an N dangling bond (backed by two Si and one Ga) near the interface of Si3N4 on the polar faces of GaN, 1.5 Å into the amorphous Si3N4 from interface 1, the Ga face, (0001), of GaN against Si3N4, total charge 0, reaction: N-H + H′2 → N-H′ + HH′ / RPBE (remark: one path at one site in one model; not checked against measurements) / relative energy of the initial configuration (zero: neutral passivated defect alone + gaseous H2): 1.23 eV / energy of the transition state with respect to a lone neutral passivated site and a free H2 molecule: 2.64 eV / energy of the final state with respect to the neutral passivated site alone and a free H2 molecule: 1.23 eV